amorphous In-Ga-Zn oxide (In:Ga:Zn = 1:3:2), O atom (of a hydroxyl; neighbours Ga at 1.85 Å (which has 4 O), Zn at 2.00 Å (3 O); H at 0.983 Å; 0.98 Å from the defect) at interstitial H (charge -1; as a hydroxyl; nearest metals Ga at 2.5 Å, Zn at 2.5 Å, Ga at 2.6 Å, In at 3.0 Å and Zn at 3.4 Å)
functional: DFT (r2SCAN)
remark: such values missed their lab check; a learned potential made the glass; metals trap two of the electrons, and in HSE06 such forms are almost never as stable as charge +1
quadrupole coupling C_Q of ¹⁷O: -6.15 MHz
field-gradient asymmetry η: 0.84

N on O's site in amorphous In-Ga-Zn oxide (In:Ga:Zn = 1:1:4), at an O site originally bonded to Zn at 1.91 Å, Zn at 1.95 Å, Zn at 1.96 Å, In at 2.18 Å
functional: HISS
remark: a learned potential made the glass; not checked against measurements, and a related check on crystals missed; a single hole may be bound too weakly; one site in one model
effective correlation energy U: 0.90 eV

zircon-type HfSiO₄, N replacing O (NO), charge state -1
functional: DFT (r2SCAN)
Bader charge of O (mean over 2 atoms 3.1 Å from the defect's centre): -1.49 e
Bader charge of Si (one atom 3.3 Å from the defect's centre): 3.19 e
Bader charge of O (one atom 3.4 Å from the defect's centre): -1.48 e
Bader charge of O (one atom 4.2 Å from the defect's centre): -1.49 e

4H-SiC, Cu replacing Si (CuSi), 4H polytype, charge +1, spin 1, on the hexagonal site of Si, about C1 symmetry, nucleus: C with 3 Si at 1.88 to 1.90 Å and 1 Cu at 2.02 Å, 3.27 Å from the atom with the most spin
functional: r2SCAN on HSE06 geometries
remark: in a test radical the isotropic part was over 25% off the all-electron value
isotropic ¹³C hyperfine coupling a: 10.9 MHz
axial ¹³C hyperfine coupling b (A∥ = a + 2b): 4.26 MHz

reaction Mo(CH2CHCH2)Cp(CO)2* + O* → MoCp(CO)2* + CH2CH(CH2)O* on Mo(110)
functional: harmonic transition-state theory on optB88-vdW//rev-vdW-DF2
remark: the same calculation in rev-vdW-DF2 missed its lab check on barriers; only an estimate, as no saddle converged
log10 of the forward rate constant in s⁻¹ (200 °C, per site at unit coverages): -0.9
log10 of the forward rate constant in s⁻¹ (300 °C, per site at unit coverages): 1.8
log10 of the forward rate constant in s⁻¹ (400 °C, per site at unit coverages): 3.6
log10 of the backward rate constant in s⁻¹ (300 °C, per site at unit coverages): 6.6

Ag1 Ca2 Pd2 [Immm], r2SCAN-relaxed structure, a < b < c
functional: LAK + Boltzmann transport with a constant mean free path
remark: the same calculation in r2SCAN missed its lab check
apparent carrier density from the size of the mean Hall coefficient at 295 K: 1.97 ×10²² cm⁻³
Hall mobility at 295 K per nm of mean free path: 1.84 cm²/(V s)

bare β-Ga2O3(010), top Ga atom (originally bonded to 3 O) carrying 2 tfac (the surface has 2 H on its O atoms; tfac = trifluoroacetylacetonate), 1.37 nm² cell
functional: r2SCAN+rVV10
remark: crowded by its periodic images; the surface is metastable, as it has a lower form
Bader charge of the Ga atom: 2.06 e
total Bader charge of the ligands: -1.38 e
outward displacement of the Ga atom: 1.86 Å
length of the Ga atom's shortest bond to the surface: 1.90 Å
number of the Ga atom's remaining bonds to the surface: 2

gaseous ZrMeCl2⁺, singlet, cation of: dichloro(methyl)zirconium
functional: ωB97X-D3(BJ)
Hirshfeld charge on the Zr atom: 1.07 e
Hirshfeld charge on the methyl ligand: 0.00 e
Hirshfeld charge on each Cl atom: -0.04 e

reaction Ta(N(CH3)2)5* → Ta(CH3NCH2)(N(CH3)2)4* + H* on Si-terminated TaSi2(10-12)
functional: r2SCAN+rVV10//rev-vdW-DF2
remark: this method puts whole depositions too far uphill
reaction energy (each species adsorbed separately): -0.76 eV

the gas-phase reaction GeH2(C2H4) → GeH2 + C2H4
functional: a collision-limit estimate on ωB97M-V//PBE0-D3(BJ)
remark: not checked against measurements
log10 of an upper bound on the high-pressure rate constant in s⁻¹ (200 °C): 10.0
log10 of an upper bound on the high-pressure rate constant in s⁻¹ (300 °C): 11.2
log10 of an upper bound on the high-pressure rate constant in s⁻¹ (400 °C): 12.0

surface reaction CH₂CCH₂(ads) + O(ads) → CH₂CCH(ads) + OH(ads) on Ru(0001)
functional: rev-vdW-DF2
remark: not checked against measurements
reaction energy (each species adsorbed separately): 0.23 eV

β-Si₃N₄(0001) (NH₂: 6.0 nm⁻², NH: 6.0 nm⁻²), etch step (*N)2(*NH)Si(SH) + H2O(g) → (*N)2Si(OH)(SH)···*NH2 (H2O adding across the Si-N back bond (to *NH)), periodic slab with a lateral area of 1.50 nm²
functional: r2SCAN+rVV10
length of the new Si-O bond in the product: 1.73 Å
length of the new N-H bond in the product: 1.04 Å

amorphous indium gallium zinc oxide with an atomic ratio of In:Ga:Zn = 10:1:1, In atom (bonded to 5 O at 2.09 to 2.26 Å), defect-free, melt-quenched sample 2
functional: LAK on r2SCAN geometries
remark: such values missed their lab check, which had only other elements; a learned potential made the glass
quadrupole coupling C_Q of ¹¹⁵In: 329 MHz

GeS₂ (amorphous), reaction Ge-S + HF → Ge-F + H-S of one molecule with one Ge-S bond, at a typical Ge–S–Ge linkage of 82°, breaking bond 2.26 Å, target Ge bonded to 4 S, leaving S to 2 Ge
functional: r2SCAN+rVV10
remark: not checked against measurements; a learned potential made the glass
energy of the molecule beside the bond before it reacts (relative to the free gas and the empty glass): -0.01 eV

OSG (SiCOH) with one methyl group per three Si atoms (modeled as Si₃₀C₁₀O₅₅H₃₀), reaction Si-O + H2O → Si-OH + H-O of one molecule with one Si-O bond, lowest identified by screening such bonds
functional: PBE0-D3(BJ) on r2SCAN+rVV10 geometries
remark: barely checked against measurements; the glass is a bond-switching model; probably about 0.2 eV too low, to judge by coupled cluster on molecules
transition-state energy (relative to the free gas and the empty glass): 0.59 eV

the gas-phase dissociation PH2(OMe) → PH2 + OCH3
functional: CCSD(T)//ωB97X-D3(BJ)
remark: not checked against measurements
bond dissociation energy at 0 K: 3.38 eV